Simulation summary

Calculations on Ga substituting for Sn in LaRhSn (P31m) (1 in 9) with HSE06 hybrid DFT yield a DOS within ~0.4 eV of E$_F$ of 0.494 states/eV per atom.

With HISS, we obtain for N$_\text{S}$ (site 1 of 2) in C1 S3 Y4 (I4/mmm) (substituted fraction x = 1/12) a DOS within ~0.4 eV of E$_F$ of 0.220 states/eV per atom.

With r²SCAN-L, we obtain for Mn$_\text{Rh}$ in Ir1 Pt1 Rh2 (P4/mmm) (substituted fraction x = 1/16) a DOS within ~0.4 eV of E$_F$ of 1.216 states/eV per atom, an electron spin polarization in an energy window around E$_F$ of 1.24 % and a maximum spin magnetic moment on a single atom of 3.469 Bohr magnetons.

With HISS, we obtain for Ge$_\text{Ti}$ in C15 TiCo$_2$ (12.5% Ge-doped) a DOS within ~0.4 eV of E$_F$ of 0.311 states/eV per atom, an electron spin polarization in an energy window around E$_F$ of -18.51 %, a net μ$_{spin}$ per cell of 13.62 Bohr magnetons and a maximum spin magnetic moment on a single atom of 1.884 Bohr magnetons.

Calculations on Hf$_\text{V}$ in Mo7 V1 (R$\bar{3}$m) (substituted fraction x = 1/4) with DFT (PBEsol) yield a DOS within ~0.4 eV of E$_F$ of 0.549 states/eV per atom.

Calculations on V$_\text{Hf}^{×}$ (site 1 of 2) in Hf4 N5 Sc1 (R$\bar{3}$m) (supercell of 30 atoms) with HSE06 hybrid DFT yield a DOS within ~0.4 eV of E$_F$ of 0.192 states/eV per atom.

Calculations on Ag1 In7 (P$\bar{6}$m2) with DFT (PBEsol) yield a DOS within ~0.4 eV of E$_F$ of 0.444 states/eV per atom.

With DFT-LDA, we obtain for V$_\text{Ag}^{×}$ (site 3 of 3) in Ag4 Al3 Ca2 Zn1 (P$\bar{4}$m2) (supercell of 30 atoms) a DOS within ~0.4 eV of E$_F$ of 0.488 states/eV per atom.

Calculations on Co8 Fe5 Ni2 Ru1 (Fmm2) with HSE06 hybrid DFT yield a DOS within ~0.4 eV of E$_F$ of 0.334 states/eV per atom, an electron spin polarization in an energy window around E$_F$ of -37.78 % and a maximum spin magnetic moment on a single atom of 3.214 Bohr magnetons.

With DFT-LDA, we obtain for TiRuSi (Pnma) a DOS within ~0.4 eV of E$_F$ of 0.600 states/eV per atom.

Calculations on Fe1 Ga1 Se8 V3 (R3m) with r2SCAN meta-GGA yield a DOS within ~0.4 eV of E$_F$ of 0.315 states/eV per atom, an electron spin polarization in an energy window around E$_F$ of 7.92 % and a maximum spin magnetic moment on a single atom of 2.235 Bohr magnetons.

With DFT (PBEsol), we obtain for Si$_\text{As}$ in As3 Sr5 (P6$_3$/mcm) (substituted fraction x = 1/12) a DOS within ~0.4 eV of E$_F$ of 0.269 states/eV per atom.

With HSE06 hybrid DFT, we obtain for Al3 Ni12 V1 Zr14 (P4/m) a DOS within ~0.4 eV of E$_F$ of 0.521 states/eV per atom, an electron spin polarization in an energy window around E$_F$ of 0.06 % and a maximum spin magnetic moment on a single atom of 2.760 Bohr magnetons.

With HSE06 hybrid DFT, we obtain for Co1 Ir2 Sc3 (P$\bar{3}$m1) a DOS within ~0.4 eV of E$_F$ of 0.280 states/eV per atom, an electron spin polarization in an energy window around E$_F$ of 3.97 % and a maximum spin magnetic moment on a single atom of 1.608 Bohr magnetons.

Calculations on a substitutional vanadium impurity at the Nb site in Cr1 N1 Nb1 (P4/nmm) (25% V-doped) with vdW-DF-cx yield a DOS within ~0.4 eV of E$_F$ of 0.459 states/eV per atom.

Calculations on Pd$_\text{Ru}$ (next to 8 Ru and 4 Ti) in Ru6 Ta1 Ti1 (P4/mmm) (substituted fraction x = 1/24) with r2SCAN meta-GGA yield a DOS within ~0.4 eV of E$_F$ of 1.078 states/eV per atom.

Calculations on MgLa2Pt3Zn4 (C222) with DFT (PBEsol) yield a DOS within ~0.4 eV of E$_F$ of 0.517 states/eV per atom.

Calculations on Zn substituting for Mg (site 2 of 3) in Ba2Mg4InGa3 (P-4m2) (1 in 16) with r²SCAN+SOC yield a DOS within ~0.4 eV of E$_F$ of 0.566 states/eV per atom.

Calculations on As$_\text{Te}$ (site 2 of 4) in S4 Te4 V1 W3 (P3m1) (substituted fraction x = 1/16) with rVV10 yield a DOS within ~0.4 eV of E$_F$ of 0.276 states/eV per atom, an electron spin polarization in an energy window around E$_F$ of -6.85 %, a net μ$_{spin}$ per cell of 3.542 Bohr magnetons and a maximum spin magnetic moment on a single atom of 0.786 Bohr magnetons.

Calculations on Ti2TaP (Cmcm) with rev-vdW-DF2 yield a DOS within ~0.4 eV of E$_F$ of 0.716 states/eV per atom.

With DFT (PBEsol), we obtain for a neutral N vacancy (next to 6 Ta) in Ta2WN3 (P-6m2) (24-atom cell) a DOS within ~0.4 eV of E$_F$ of 0.345 states/eV per atom.

With r2SCAN meta-GGA, we obtain for Pd$_\text{Ni}$ (site 1 of 3) in Fe1 Ni3 (P4/nmm) (8.33% Pd-doped) a DOS within ~0.4 eV of E$_F$ of 1.008 states/eV per atom, an electron spin polarization in an energy window around E$_F$ of -72.20 %, a net μ$_{spin}$ per cell of 19.45 Bohr magnetons and a maximum spin magnetic moment on a single atom of 2.911 Bohr magnetons.

Calculations on Sr2Zn6Sn3 (P31m) with HSE06 hybrid DFT yield a DOS within ~0.4 eV of E$_F$ of 0.194 states/eV per atom.

With HISS, we obtain for a neutral C-on-Si antisite (site 11 of 11) in Ge4Si11C (Cm) (32-atom cell) a DOS within ~0.4 eV of E$_F$ of 0.009 states/eV per atom.